Relaxed structures from a DFT study of Rh on Al's site in YAl3N4 (Cm)

They can include metastable forms and reference structures, such as a clean host or a free molecule. Learned potentials proposed many of the starting structures, and made any amorphous part.

A periodic cell (Al26N36RhY9, atomic moments summing to 1.7 μB), relaxed in r2SCAN with forces of up to 0.20 eV/Å left:
72
Lattice="0 -9.8123 0 9.1326 0 5.0285 -8.6343 -4.9061 5.0669" pbc="T T T"
Y 0 -9.811 0.001
N 0.167 -8.129 1.288
N 0.142 -4.906 1.338
N 0.166 -1.678 1.289
Al 1.858 -8.145 2.045
Al 1.859 -1.666 2.041
Al 1.85 -4.905 2.077
Al -1.311 -8.114 2.393
Al -1.351 -4.906 2.435
Al -1.313 -1.694 2.389
N -1.176 -9.811 3.248
N 4.697 -8.169 3.428
N -1.24 -6.524 3.44
N 4.711 -4.907 3.432
N -1.239 -3.284 3.437
N 4.698 -1.644 3.426
N 1.293 -8.013 3.894
N 1.284 -4.903 3.949
N 1.296 -1.794 3.893
N -4.572 -9.813 3.975
N 7.183 -6.554 3.962
N -4.624 -6.532 3.969
N -4.625 -3.282 3.969
N 7.184 -3.26 3.967
Al -5.48 -11.447 4.495
Rh 0.393 -9.812 4.536
Al -5.482 -8.18 4.493
Al 6.306 -8.18 4.47
Al 0.37 -6.487 4.475
Al -5.52 -4.908 4.481
Al 6.311 -4.907 4.466
Al 0.37 -3.321 4.474
Al 6.306 -1.631 4.466
Y -2.604 -9.819 4.995
Y 3.182 -8.181 5.028
Y 3.209 -4.908 5.034
Y 3.185 -1.638 5.029
Y -2.715 -13.083 5.064
Y -2.715 -6.541 5.068
N -2.552 -11.422 6.385
N 3.367 -9.815 6.384
N -2.553 -8.209 6.386
N 3.366 -6.55 6.375
N -2.569 -4.907 6.413
N 3.364 -3.27 6.377
N -5.794 -11.434 6.514
N -5.793 -8.192 6.512
N 6.035 -8.172 6.503
N 0.101 -6.54 6.53
N -5.826 -4.905 6.527
N 6.02 -4.906 6.493
N 0.1 -3.275 6.529
N 6.033 -1.641 6.5
N 0.128 -9.811 6.751
Al 5.072 -9.812 7.112
Al 5.065 -6.542 7.126
Al 5.064 -3.273 7.126
Al -0.869 -11.46 7.177
Al -0.869 -8.165 7.18
Al -0.867 -4.908 7.16
Al -4.037 -11.432 7.501
Al 1.928 -9.815 7.543
Al -4.038 -8.194 7.503
Al 1.899 -6.544 7.503
Al -4.057 -4.906 7.518
Al 1.897 -3.272 7.503
N 2.06 -11.459 8.494
N 2.058 -8.172 8.494
N 2.002 -4.908 8.483
N -1.437 -4.905 9.023
Y 0.513 -11.418 10.045
Y 0.515 -8.201 10.047

A periodic cell (Al26N36RhY9, atomic moments summing to 3.5 μB), relaxed in r2SCAN with forces of up to 0.20 eV/Å left:
72
Lattice="0 -9.8123 0 9.1326 0 5.0285 -8.6343 -4.9061 5.0669" pbc="T T T"
Y -0.005 -9.814 0.019
N 0.178 -8.144 1.321
N 0.147 -4.908 1.333
N 0.177 -1.67 1.322
Al 1.896 -8.146 2.024
Al 1.895 -1.667 2.026
Al 1.858 -4.907 2.07
Al -1.337 -8.135 2.396
Al -1.349 -4.906 2.432
Al -1.338 -1.675 2.398
N -1.31 -9.811 3.25
N 4.687 -8.176 3.434
N -1.234 -6.531 3.432
N 4.715 -4.907 3.427
N -1.234 -3.281 3.432
N 4.688 -1.639 3.433
N 1.302 -8.023 3.867
N 1.286 -4.905 3.943
N 1.302 -1.785 3.871
N -4.575 -9.812 3.982
N 7.186 -6.556 3.969
N -4.627 -6.532 3.959
N -4.628 -3.28 3.96
N 7.187 -3.256 3.971
Al -5.48 -11.441 4.486
Rh 0.466 -9.81 4.516
Al -5.481 -8.183 4.486
Al 6.301 -8.179 4.471
Al 0.368 -6.486 4.467
Al -5.518 -4.907 4.471
Al 6.315 -4.907 4.467
Al 0.368 -3.325 4.467
Al 6.301 -1.634 4.47
Y 3.183 -11.44 5.044
Y -2.609 -9.811 5.03
Y 3.183 -8.186 5.044
Y 3.213 -4.908 5.026
Y -2.715 -6.542 5.058
Y -2.716 -3.276 5.058
N -2.553 -11.447 6.398
N 3.387 -9.813 6.407
N -2.552 -8.181 6.4
N 3.357 -6.544 6.372
N -2.562 -4.908 6.408
N 3.355 -3.27 6.373
N -5.785 -11.432 6.504
N -5.786 -8.193 6.504
N 6.024 -8.16 6.482
N 0.107 -6.542 6.519
N -5.809 -4.907 6.516
N 6.019 -4.905 6.491
N 0.107 -3.272 6.52
N 6.023 -1.652 6.481
N 0.113 -9.815 6.768
Al 5.102 -9.812 7.132
Al 5.061 -6.54 7.117
Al 5.06 -3.271 7.117
Al -0.871 -11.459 7.183
Al -0.87 -8.167 7.184
Al -0.861 -4.907 7.156
Al -4.035 -11.439 7.506
Al 1.92 -9.813 7.549
Al -4.036 -8.188 7.506
Al 1.893 -6.541 7.504
Al -4.045 -4.907 7.516
Al 1.892 -3.273 7.504
N 2.049 -11.46 8.498
N 2.049 -8.166 8.497
N 1.992 -4.907 8.491
N -1.437 -4.906 9.021
Y 0.511 -11.436 10.059
Y 0.513 -8.191 10.061

A periodic cell (Al26N36RhY9, charge +2), relaxed in r2SCAN with forces of up to 0.30 eV/Å left:
72
Lattice="0 -9.8123 0 9.1326 0 5.0285 -8.6343 -4.9061 5.0669" pbc="T T T"
N 0.168 -8.163 1.326
N 0.145 -4.904 1.343
N 0.163 -1.642 1.324
Al 1.891 -8.188 1.991
Al 1.884 -1.622 1.996
Al 1.853 -4.905 2.076
Al -1.316 -8.098 2.407
Al -1.351 -4.905 2.433
Al -1.317 -1.71 2.407
N -1.141 -9.811 3.381
N 4.717 -8.168 3.418
N -1.22 -6.527 3.446
N 4.723 -4.907 3.416
N -1.219 -3.283 3.445
N 4.718 -1.647 3.418
N -4.636 -9.813 3.948
N 1.263 -8.171 3.916
N 1.264 -1.641 3.918
N -4.643 -6.539 3.951
N 1.3 -4.905 3.957
N -4.644 -3.273 3.952
Al -5.525 -4.908 4.449
Al 6.327 -4.907 4.448
Al -5.51 -11.456 4.472
Al -5.511 -8.17 4.473
Al 6.327 -8.184 4.452
Al 0.351 -6.482 4.498
Al 0.353 -3.326 4.498
Al 6.327 -1.632 4.453
Rh 0.381 -9.806 4.588
Y -2.719 -9.815 5.013
Y 3.224 -8.173 5.019
Y -2.736 -6.537 5.048
Y 3.245 -4.907 5.039
Y -2.735 -3.28 5.048
Y 3.222 -1.639 5.02
N 3.387 -9.812 6.347
N -2.555 -11.426 6.369
N -2.557 -8.205 6.369
N 3.367 -6.558 6.366
N -2.555 -4.909 6.393
N 3.365 -3.256 6.368
N -5.807 -11.446 6.522
N -5.81 -8.176 6.52
N 6.057 -8.182 6.511
N 0.107 -6.544 6.502
N -5.798 -4.906 6.503
N 6.024 -4.906 6.485
N 0.108 -3.273 6.503
N 6.055 -1.629 6.511
N 0.144 -9.814 6.576
Al 5.081 -9.812 7.103
Al 5.066 -6.54 7.121
Al -0.86 -4.908 7.139
Al 5.065 -3.271 7.121
Al -0.892 -11.517 7.162
Al -0.893 -8.113 7.162
Al -4.033 -11.435 7.5
Al 1.989 -9.814 7.541
Al -4.036 -8.19 7.5
Al 1.894 -6.542 7.486
Al -4.024 -4.908 7.511
Al 1.892 -3.274 7.487
N 2.015 -11.451 8.471
N 2.017 -8.179 8.469
N 1.991 -4.909 8.464
N -1.422 -11.455 9.005
N -1.42 -8.173 9.007
N -1.431 -4.907 8.999
Y 0.515 -11.436 10.075
Y 0.518 -8.183 10.077
Y 0.491 -4.903 10.076

A periodic cell (Al26N36RhY9, charge +2, atomic moments summing to 1.7 μB), relaxed in r2SCAN with forces of up to 0.28 eV/Å left:
72
Lattice="0 -9.8123 0 9.1326 0 5.0285 -8.6343 -4.9061 5.0669" pbc="T T T"
Y -0.013 -0.016 0.017
N 0.142 -4.929 1.345
N 0.182 -1.686 1.333
N 0.189 -8.181 1.365
Al 1.917 -8.186 2.01
Al 1.918 -1.66 1.974
Al 1.855 -4.916 2.079
Al -1.32 -8.118 2.417
Al -1.361 -4.928 2.434
Al -1.329 -1.744 2.396
N -1.143 -9.869 3.33
N 4.702 -8.157 3.435
N 4.723 -4.902 3.428
N -1.244 -3.313 3.446
N 4.69 -1.64 3.445
N -1.23 -6.547 3.46
N 1.195 -1.707 3.841
N -4.607 -9.811 3.956
N 1.219 -8.138 3.955
N -4.64 -6.528 3.96
N 1.298 -4.917 3.959
N -4.649 -3.269 3.953
Al -5.502 -11.443 4.474
Al -5.493 -8.171 4.478
Al 6.322 -8.175 4.462
Al 0.342 -6.476 4.524
Al -5.526 -4.9 4.456
Al 6.325 -4.902 4.46
Al 0.334 -3.361 4.486
Al 6.313 -1.629 4.47
Rh 0.392 -9.841 4.553
Y -2.672 -9.786 5.014
Y 3.2 -8.164 5.034
Y 3.244 -4.909 5.045
Y 3.154 -1.638 5.012
Y -2.744 -13.074 5.064
Y -8.61 -11.467 5.056
Y -2.739 -6.517 5.069
N 3.394 -9.821 6.349
N -2.548 -11.4 6.377
N -2.555 -8.182 6.387
N 3.363 -6.554 6.379
N -2.555 -4.886 6.415
N 3.358 -3.242 6.364
N -5.797 -11.449 6.524
N -5.792 -8.197 6.513
N 6.058 -8.182 6.517
N 0.107 -6.52 6.523
N -5.792 -4.914 6.521
N 6.019 -4.909 6.49
N 0.112 -3.254 6.502
N 6.056 -1.64 6.509
N 0.157 -9.755 6.606
Al 5.087 -9.82 7.107
Al 5.065 -6.54 7.129
Al 5.06 -3.267 7.12
Al -0.877 -11.48 7.166
Al -0.882 -8.103 7.174
Al -0.858 -4.889 7.159
Al -4.027 -11.423 7.509
Al 1.98 -9.793 7.539
Al -4.031 -8.189 7.513
Al 1.893 -6.529 7.506
Al -4.024 -4.901 7.531
Al 1.891 -3.262 7.497
N 2.017 -11.43 8.476
N 2.038 -8.165 8.482
N 1.981 -4.892 8.487
N -1.433 -14.711 9.019
N -1.416 -11.447 9.016
N -1.428 -8.16 9.022
Y 0.521 -8.213 10.064

A periodic cell (Al26N36RhY9, charge +4), relaxed in r2SCAN with forces of up to 0.35 eV/Å left:
72
Lattice="0 -9.8123 0 9.1326 0 5.0285 -8.6343 -4.9061 5.0669" pbc="T T T"
Y -0.015 -9.821 0.051
N 0.214 -8.177 1.439
N 0.154 -4.926 1.362
N 0.214 -1.649 1.426
Al 2 -8.191 1.954
Al 1.995 -1.626 1.954
Al 1.882 -4.912 2.084
Al -1.344 -8.069 2.438
Al -1.369 -4.909 2.441
Al -1.342 -1.741 2.435
N -1.143 -9.814 3.389
N 4.74 -4.909 3.431
N 4.692 -8.163 3.46
N -1.236 -6.514 3.481
N -1.232 -3.299 3.471
N 4.689 -1.652 3.459
N 1.177 -11.404 3.868
N -4.628 -9.807 3.944
N 1.166 -8.223 3.86
N 7.209 -9.812 3.971
N -4.648 -6.535 3.95
N 1.313 -4.906 3.962
N -4.649 -3.268 3.95
Al -5.519 -4.904 4.437
Al -5.494 -11.447 4.469
Al -5.498 -8.169 4.47
Al 6.32 -8.178 4.481
Al 0.319 -6.438 4.532
Al 6.348 -4.907 4.466
Al 0.322 -3.369 4.526
Al 6.321 -1.635 4.483
Rh 0.374 -9.812 4.564
Y 3.169 -11.455 5.04
Y -2.721 -9.811 5.048
Y 3.166 -8.156 5.03
Y -2.756 -13.099 5.077
Y -8.592 -11.463 5.079
Y -8.592 -8.189 5.086
Y -2.76 -6.526 5.083
Y 3.277 -4.901 5.059
N 3.42 -9.802 6.334
N -2.542 -11.43 6.393
N -2.544 -8.197 6.399
N 3.368 -6.564 6.38
N -2.533 -4.905 6.433
N 3.369 -3.24 6.382
N -5.778 -11.442 6.52
N 0.194 -9.814 6.511
N -5.783 -8.188 6.519
N 6.08 -8.176 6.529
N 0.126 -6.542 6.511
N -5.745 -4.909 6.495
N 6.026 -4.902 6.492
N 0.128 -3.27 6.51
N 6.078 -1.628 6.527
Al 5.107 -9.807 7.106
Al 5.072 -6.539 7.131
Al 5.074 -3.265 7.13
Al -0.887 -11.542 7.186
Al -0.888 -8.08 7.19
Al -0.844 -4.906 7.177
Al -4.017 -11.433 7.527
Al -4.023 -8.196 7.529
Al 1.896 -6.535 7.51
Al 1.895 -3.272 7.506
Al 2.046 -9.804 7.564
Al -3.993 -4.906 7.554
N 2.015 -11.437 8.478
N 2.013 -8.176 8.484
N 1.964 -4.902 8.502
N -1.395 -11.46 9.029
N -1.396 -8.163 9.033

A periodic cell (Al26N36RhY9, charge +4, atomic moments summing to 1.6 μB), relaxed in r2SCAN with forces of up to 0.18 eV/Å left:
72
Lattice="0 -9.8123 0 9.1326 0 5.0285 -8.6343 -4.9061 5.0669" pbc="T T T"
Y 0.069 -6.735 0.057
N 0.151 -1.78 1.24
N 0.118 -5.022 1.278
N 0.115 -8.423 1.629
Al 1.905 -1.712 1.952
Al 2.009 -8.169 2.055
Al 1.834 -4.923 2.052
Al -1.348 -1.924 2.266
Al -1.49 -7.91 2.376
Al -1.391 -4.909 2.376
N 4.675 -8.159 3.414
N 4.719 -4.922 3.404
N -1.25 -3.339 3.419
N 4.677 -1.667 3.421
Rh 0.11 -9.59 3.482
N -1.26 -6.452 3.45
N 1.257 -1.769 3.728
N 1.372 -7.926 3.826
N -4.691 -9.813 3.892
N 1.282 -4.869 3.911
N -4.621 -3.287 3.946
N 7.182 -9.799 3.964
N 7.237 -6.572 3.995
N -4.63 -6.483 3.95
Al 0.374 -6.441 4.441
Al 0.36 -3.301 4.41
Al 6.272 -8.188 4.458
Al -5.459 -8.074 4.548
Al -5.541 -4.883 4.461
Al 6.297 -4.915 4.453
Al 6.267 -1.619 4.47
Al -5.467 -11.531 4.557
Y -2.632 -9.817 4.888
Y 3.073 -11.402 4.959
Y 3.16 -8.156 5.048
Y 3.213 -4.861 5.008
Y -2.721 -3.295 5.043
Y 9.105 -0.081 5.031
Y -2.747 -6.494 5.055
N -0.057 -9.831 5.275
N -2.591 -11.377 6.332
N 3.489 -9.828 6.312
N -2.608 -8.245 6.305
N 3.325 -3.192 6.345
N -0.066 -9.836 6.445
N 3.328 -6.498 6.357
N -2.552 -4.893 6.435
N -5.81 -11.455 6.474
N -5.792 -8.221 6.474
N 6.013 -8.133 6.499
N 0.075 -6.516 6.521
N -5.803 -4.925 6.48
N 5.993 -4.883 6.455
N 0.081 -3.247 6.511
N 6.077 -1.641 6.505
Al 5.17 -9.822 7.017
Al 5 -6.473 7.116
Al 5.012 -3.261 7.103
Al -1.084 -7.854 7.225
Al -0.854 -4.88 7.159
Al -1.045 -11.715 7.254
Al -4.068 -11.426 7.49
Al -4.068 -8.218 7.49
Al 1.89 -6.513 7.497
Al -4.051 -4.919 7.522
Al 1.886 -3.235 7.491
Al 2.661 -9.814 7.897
N 2.122 -8.139 8.476
N 1.959 -4.866 8.486
N 2.05 -11.44 8.556
N -1.467 -8.143 9.009
Y 0.533 -8.331 9.946

A periodic cell (Al26N36RhY9, charge -2, atomic moments summing to 1.8 μB), relaxed in r2SCAN with forces of up to 0.20 eV/Å left:
72
Lattice="0 -9.8123 0 9.1326 0 5.0285 -8.6343 -4.9061 5.0669" pbc="T T T"
Y -0.039 -9.813 0.083
N 0.153 -8.118 1.344
N 0.121 -4.907 1.304
N 0.153 -1.693 1.344
Al 1.866 -8.133 2.091
Al 1.829 -4.905 2.054
Al 1.864 -1.676 2.093
Al -1.437 -8.107 2.307
Al -1.438 -1.704 2.307
Al -1.348 -4.907 2.438
N -1.838 -9.811 2.849
N 4.689 -8.171 3.385
N -1.249 -6.553 3.424
N 4.713 -4.906 3.428
N -1.249 -3.259 3.421
N 4.688 -1.641 3.383
N 1.435 -7.966 3.914
N 1.213 -4.903 3.91
N 1.431 -1.84 3.917
N 7.19 -6.552 3.963
N -4.632 -6.518 3.958
N -4.633 -3.293 3.958
N 7.189 -3.263 3.964
N -4.484 -9.81 4.113
Al 6.284 -8.156 4.436
Al 0.386 -6.537 4.442
Al 0.385 -3.272 4.442
Al 6.283 -1.659 4.434
Al -5.441 -11.416 4.498
Al -5.443 -8.208 4.499
Al -5.546 -4.906 4.494
Al 6.31 -4.907 4.47
Rh 0.77 -9.807 4.842
Y -2.723 -13.076 5.049
Y -2.364 -9.817 4.979
Y 3.135 -4.912 4.967
Y 3.28 -11.406 5.127
Y 3.281 -8.223 5.128
Y -2.723 -6.548 5.053
N -2.55 -11.432 6.38
N -2.55 -8.197 6.381
N 5.953 -8.02 6.358
N 3.314 -6.486 6.376
N -2.571 -4.906 6.394
N 3.312 -3.333 6.375
N 5.952 -1.796 6.356
N -5.806 -11.427 6.507
N -5.806 -8.196 6.508
N 0.085 -6.543 6.543
N -5.839 -4.905 6.515
N 6.022 -4.906 6.496
N 0.086 -3.271 6.543
N 3.571 -9.816 6.551
N 0.091 -9.813 6.905
Al 5.024 -6.495 7.092
Al 5.022 -3.319 7.092
Al -0.878 -11.456 7.2
Al 5.351 -9.814 7.234
Al -0.879 -8.171 7.201
Al -0.874 -4.907 7.16
Al -4.05 -11.427 7.475
Al 1.975 -9.813 7.517
Al -4.051 -8.199 7.475
Al 1.876 -6.533 7.513
Al -4.075 -4.905 7.493
Al 1.875 -3.281 7.513
N 2.089 -11.465 8.499
N 2.088 -8.162 8.499
N 1.95 -4.907 8.532
N -1.446 -4.907 9.022
Y 0.531 -11.44 10.03
Y 0.53 -8.185 10.032

A periodic cell (Al26N36RhY9, charge -4), relaxed in r2SCAN with forces of up to 0.19 eV/Å left:
72
Lattice="0 -9.8123 0 9.1326 0 5.0285 -8.6343 -4.9061 5.0669" pbc="T T T"
Y -0.025 -9.846 0.063
N 0.119 -4.935 1.25
N 0.157 -8.105 1.257
N 0.162 -1.751 1.297
Al 1.875 -8.151 2.03
Al 1.814 -4.948 2.029
Al 1.873 -1.756 2.071
Al -1.417 -8.117 2.263
Al -1.422 -1.733 2.274
Al -1.321 -4.941 2.424
N -1.803 -9.83 2.787
N 4.675 -8.187 3.38
N -1.256 -6.592 3.401
N 4.683 -4.92 3.437
N -1.244 -3.286 3.401
N 4.671 -1.641 3.385
N 1.494 -7.981 3.803
N 1.54 -2.056 3.839
N 1.144 -4.999 3.894
N 7.166 -9.812 3.99
N 7.112 -6.592 3.997
N -4.585 -6.522 3.955
N -4.592 -3.306 3.951
N 7.141 -3.251 3.964
N -4.415 -9.816 4.093
Al 0.399 -3.318 4.407
Al 6.259 -1.666 4.44
Al -5.395 -11.408 4.484
Al -5.399 -8.228 4.494
Al 6.248 -8.177 4.465
Al 0.384 -6.68 4.459
Al -5.509 -4.918 4.488
Al 6.288 -4.912 4.469
Y 3.065 -4.88 4.934
Y -2.693 -13.07 5.046
Y -2.202 -9.799 4.966
Y 3.207 -11.378 5.1
Y 3.249 -8.212 5.131
Y -2.682 -6.559 5.068
Rh 0.621 -9.37 5.227
N -2.556 -11.418 6.372
N -2.567 -8.21 6.392
N 5.94 -8.034 6.375
N 3.318 -6.444 6.363
N -2.575 -4.896 6.402
N 3.325 -3.32 6.357
N 5.96 -1.812 6.358
N -5.779 -11.443 6.471
N 3.586 -9.805 6.539
N -5.778 -8.247 6.463
N -5.829 -4.941 6.476
N 6.03 -4.913 6.499
N 0.081 -6.466 6.647
N 0.081 -3.277 6.583
Al 5.028 -6.494 7.085
Al 5.029 -3.324 7.076
Al -0.907 -11.473 7.232
Al 5.365 -9.829 7.235
Al -0.838 -8.195 7.155
Al -0.885 -4.889 7.198
N 0.039 -9.884 7.279
Al -4.051 -11.435 7.473
Al 1.963 -9.779 7.487
Al -4.06 -8.214 7.476
Al 1.882 -6.519 7.511
Al -4.092 -4.913 7.489
Al 1.905 -3.271 7.515
N 2.162 -11.463 8.489
N 2.147 -8.134 8.506
N 1.992 -4.889 8.541
Y 0.516 -11.428 9.919
Y 0.515 -8.225 9.945

A periodic cell (Al26N36RhY9, charge -3, atomic moments summing to 0.9 μB), relaxed in r2SCAN with forces of up to 0.25 eV/Å left:
72
Lattice="0 -9.8123 0 9.1326 0 5.0285 -8.6343 -4.9061 5.0669" pbc="T T T"
Y -0.026 -9.817 0.046
N 0.159 -8.113 1.296
N 0.125 -4.916 1.28
N 0.162 -1.713 1.296
Al 1.83 -4.912 2.041
Al 1.866 -8.139 2.075
Al 1.867 -1.686 2.078
Al -1.415 -8.114 2.288
Al -1.412 -1.716 2.29
Al -1.34 -4.916 2.421
N -1.808 -9.821 2.829
N 4.678 -8.185 3.386
N -1.24 -6.561 3.407
N 4.705 -4.915 3.423
N -1.237 -3.27 3.405
N 4.68 -1.645 3.385
N 1.449 -7.977 3.864
N -4.608 -6.524 3.95
N 1.191 -4.91 3.898
N -4.605 -3.301 3.948
N 1.45 -1.842 3.868
N 7.153 -6.577 3.972
N 7.154 -3.252 3.972
N 7.175 -0.007 3.966
N -4.444 -9.819 4.106
Al 0.401 -6.582 4.416
Al 0.403 -3.24 4.417
Al 6.266 -1.662 4.449
Al -5.413 -11.417 4.494
Al -5.416 -8.224 4.494
Al 6.264 -8.167 4.451
Al -5.521 -4.912 4.485
Al 6.3 -4.915 4.466
Y -2.296 -9.831 4.978
Y -2.696 -6.557 5.046
Y 3.121 -4.918 4.95
Y -2.693 -3.267 5.041
Y 3.245 -11.402 5.109
Rh 0.724 -9.82 5.139
Y 3.24 -8.249 5.109
N -2.565 -11.441 6.381
N -2.564 -8.206 6.379
N 5.968 -8.031 6.367
N 3.319 -6.499 6.361
N -2.571 -4.913 6.393
N 3.321 -3.339 6.361
N 5.97 -1.799 6.365
N -5.799 -11.431 6.486
N 3.601 -9.825 6.545
N -5.797 -8.208 6.485
N -5.83 -4.913 6.485
N 6.017 -4.916 6.488
N 0.089 -6.539 6.567
N 0.09 -3.288 6.569
N 0.04 -9.82 7.147
Al 5.03 -6.512 7.081
Al 5.032 -3.319 7.08
Al -0.896 -11.465 7.208
Al 5.373 -9.821 7.233
Al -0.897 -8.176 7.208
Al -0.875 -4.914 7.171
Al -4.062 -11.439 7.473
Al 1.982 -9.823 7.503
Al -4.061 -8.205 7.471
Al 1.89 -6.546 7.511
Al -4.081 -4.915 7.489
Al 1.89 -3.287 7.509
N 2.13 -11.481 8.496
N 2.127 -8.164 8.498
N 1.98 -4.916 8.521
Y 0.524 -11.432 9.977
Y 0.523 -8.21 9.981

A periodic cell (Al26N36RhY9, charge -1, atomic moments summing to 0.9 μB), relaxed in r2SCAN with forces of up to 0.16 eV/Å left:
72
Lattice="0 -9.8123 0 9.1326 0 5.0285 -8.6343 -4.9061 5.0669" pbc="T T T"
Y -0.04 -9.815 0.069
N 0.127 -4.909 1.314
N 0.155 -8.135 1.355
N 0.156 -1.683 1.351
Al 1.868 -8.168 2.077
Al 1.835 -4.908 2.056
Al 1.87 -1.65 2.072
Al -1.437 -8.115 2.314
Al -1.438 -1.699 2.31
Al -1.347 -4.908 2.438
N -1.854 -9.814 2.867
N 4.688 -8.169 3.386
N -1.236 -6.557 3.426
N 4.721 -4.906 3.423
N -1.236 -3.258 3.422
N 4.69 -1.64 3.382
N 1.384 -8.092 3.94
N 1.237 -4.908 3.921
N 1.392 -1.728 3.929
N -4.635 -6.52 3.953
N -4.637 -3.288 3.953
N -4.531 -9.811 4.109
Al 6.29 -8.155 4.426
Al 6.29 -1.657 4.424
Al -5.457 -11.428 4.507
Al -5.457 -8.194 4.507
Al 0.374 -6.547 4.46
Al -5.543 -4.906 4.481
Al 6.316 -4.906 4.466
Al 0.376 -3.269 4.453
Rh 0.752 -9.82 4.882
Y -2.724 -13.078 5.043
Y -2.447 -9.809 4.971
Y -2.725 -6.546 5.046
Y 3.167 -4.91 4.979
Y 3.307 -11.397 5.125
Y 3.304 -8.232 5.129
N 5.957 -1.791 6.348
N -2.549 -11.431 6.377
N -2.551 -8.193 6.379
N 5.96 -8.023 6.351
N 3.315 -6.499 6.37
N -2.567 -4.904 6.387
N 3.313 -3.318 6.37
N -5.814 -11.443 6.532
N 3.571 -9.816 6.544
N -5.813 -8.186 6.526
N 0.09 -6.547 6.528
N -5.829 -4.907 6.508
N 6.021 -4.906 6.494
N 0.091 -3.261 6.525
N 0.136 -9.803 6.853
Al 5.029 -6.5 7.091
Al 5.027 -3.313 7.09
Al -0.887 -11.47 7.194
Al 5.354 -9.814 7.223
Al -0.889 -8.151 7.195
Al -0.872 -4.904 7.15
Al -4.046 -11.428 7.48
Al -4.048 -8.196 7.48
Al 1.878 -6.53 7.51
Al -4.063 -4.905 7.492
Al 1.876 -3.28 7.509
Al 2.012 -9.81 7.559
N 2.075 -11.466 8.503
N 2.078 -8.156 8.503
N 1.951 -4.905 8.521
N -1.431 -11.45 9.018
N -1.434 -8.172 9.02
N -1.444 -4.905 9.011
Y 0.528 -11.446 10.053
Y 0.528 -8.184 10.05

A periodic cell (Al26N36RhY9, charge -1, atomic moments summing to 2.6 μB), relaxed in r2SCAN with forces of up to 0.13 eV/Å left:
72
Lattice="0 -9.8123 0 9.1326 0 5.0285 -8.6343 -4.9061 5.0669" pbc="T T T"
Y 0.003 -9.813 0.008
N 0.164 -8.141 1.302
N 0.146 -4.908 1.327
N 0.162 -1.671 1.301
Al 1.872 -8.137 2.045
Al 1.869 -1.674 2.046
Al 1.855 -4.906 2.065
Al -1.334 -8.151 2.399
Al -1.342 -4.906 2.434
Al -1.335 -1.659 2.399
N -1.326 -9.811 3.244
N 4.697 -8.18 3.42
N -1.231 -6.535 3.423
N 4.706 -4.907 3.428
N -1.231 -3.276 3.422
N 4.696 -1.633 3.419
N 1.378 -7.97 3.86
N 1.272 -4.904 3.93
N 1.375 -1.838 3.862
N -4.569 -9.812 3.988
N 7.172 -6.558 3.979
N -4.617 -6.532 3.962
N -4.618 -3.281 3.962
N 7.172 -3.254 3.981
Al 0.393 -6.509 4.441
Al 0.392 -3.301 4.441
Al -5.475 -11.442 4.49
Al -5.477 -8.184 4.49
Al 6.296 -8.183 4.47
Al -5.514 -4.907 4.478
Al 6.304 -4.907 4.471
Al 6.295 -1.629 4.469
Rh 0.448 -9.807 4.599
Y 3.194 -11.434 5.041
Y -2.59 -9.813 5.025
Y 3.195 -8.194 5.04
Y 3.185 -4.91 5.015
Y -2.7 -6.548 5.053
Y -2.701 -3.268 5.052
N -2.557 -11.447 6.401
N 3.375 -9.814 6.43
N -2.557 -8.18 6.403
N 3.358 -6.536 6.373
N -2.564 -4.907 6.398
N 3.356 -3.282 6.372
N -5.786 -11.428 6.494
N -5.787 -8.197 6.494
N 6.012 -8.158 6.475
N 0.101 -6.544 6.529
N -5.818 -4.906 6.507
N 6.023 -4.906 6.495
N 0.101 -3.27 6.529
N 6.011 -1.655 6.473
N 0.09 -9.813 6.84
Al 5.097 -9.813 7.137
Al 5.059 -6.539 7.114
Al 5.058 -3.274 7.114
Al -0.878 -11.456 7.194
Al -0.878 -8.17 7.195
Al -0.863 -4.907 7.153
Al -4.044 -11.442 7.502
Al -4.045 -8.184 7.502
Al 1.895 -6.543 7.499
Al -4.055 -4.906 7.504
Al 1.893 -3.272 7.499
Al 1.91 -9.814 7.554
N 2.056 -11.468 8.504
N 2.055 -8.16 8.504
N 2.003 -4.907 8.485
N -1.434 -4.906 9.019
Y 0.505 -11.432 10.052
Y 0.506 -8.194 10.054
